Compound  System  Functional  Remark  Result
oxygen vacancy with an added hydrogen atom near the interface of Al2O3 deposited on GaN(0001)  GaN(0001)/a-Al2O3, Ga face, interface 1, distance 2.7 Å into a-Al2O3  HISS  one site in one model; a nearby site is lower; a lower state of another sort isn't counted; not checked against measurements  binding energy (positive if bound) relative to a free H atom (charge 0 before and after) 1.85 eV
C_O+H near the a-SiO2/a-InGaZnO4 interface (model 2)  3.4 Å from interface 2 on the amorphous InGaZnO4 side  DFT (r2SCAN)  one site in one model; includes a wider rearrangement of the stack; its depth differs with its charge; the passivant doesn't stay bonded at the defect; an unsure charge correction; not checked against measurements  binding energy (positive if bound) relative to a free H atom (Fermi level at the CBM of amorphous InGaZnO4) 2.73 eV
Fe on Ga's site with added H near the interface of Si3N4 on the polar faces of GaN  3.2 Å inside GaN from interface 1, Si3N4/GaN on the (0001) Ga face  hybrid DFT (HSE06)  one site in one model; not checked against measurements  binding energy (positive if bound) relative to a free H atom (Fermi level at the VBM of GaN) 3.64 eV
Si dangling bond with three N back-bonds plus an added H atom near the interface between Si3N4 and the polar faces of Al0.25Ga0.75N  Al0.25Ga0.75N(000-1)/a-Si3N4, N face, interface 2, distance 1.0 Å into a-Si3N4  HISS  one site in one model; a lower structure may be missing; a form with H as a separate proton is probably lower; not checked against measurements  binding energy (positive if bound) relative to a free H atom (charge 0 before and after) 4.03 eV; binding energy (positive if bound) relative to a free H atom (Fermi level at the VBM of Al0.25Ga0.75N) 0.45 eV
N at the Si site with added H near the SiO2/Si(001) interface, interface structure 2  0.8 Å from interface 1 on the amorphous SiO2 side  HISS  one site in one model; includes a wider rearrangement of the stack; its depth differs with its charge; not checked against measurements  binding energy (positive if bound) relative to a free H atom (charge 0 before and after) 5.25 eV; binding energy (positive if bound) relative to a free H atom (Fermi level at the CBM of Si) 4.09 eV